At the transition-state theory on rev-vdW-DF2//r2SCAN+rVV10 (no better than guessing on published processes) level, the initial uptake of (benzene)(1,3-cyclohexadiene)ruthenium with no inhibitor on bare Mo(110) surface relative to amorphous SiO₂ with 4.1 OH nm⁻² (precursor at 10 Pa) (remark: this method missed its lab check on sticking probabilities; first steps on ideal surfaces, not a film's selectivity; one patch of a glass that a learned potential made; the limits are for a further step that takes 1 s or no time; the slab has a lower form; this approach missed its lab check on selectivity; uptake on Mo(110) may be too high; uptake on SiO2 may be too low) shows a lower limit of log10 of the uptake rate on Mo(110) over that on SiO2 (150 °C) of 2.7, a lower limit of log10 of the uptake rate on Mo(110) over that on SiO2 (250 °C) of 3.2, a lower limit of log10 of the uptake rate on Mo(110) over that on SiO2 (350 °C) of 3.6, a upper limit of log10 of the uptake rate on Mo(110) over that on SiO2 (150 °C) of 6.0, a upper limit of log10 of the uptake rate on Mo(110) over that on SiO2 (250 °C) of 8.6 and a upper limit of log10 of the uptake rate on Mo(110) over that on SiO2 (350 °C) of 10.3.